Task: estimate the HSE06 on r2SCAN geometries result for an O atom (bonded to 1 In, 1 Ga and 2 Zn at 1.93 to 2.19 Å) in amorphous oxide with a metal composition of In:Ga:Zn = 1:1:2 (quenched sample no. 4, free of defects) (remark: such values missed their lab check; a learned potential made the glass).
Answer: C_Q (e²qQ/h) of ¹⁷O 2.40 MHz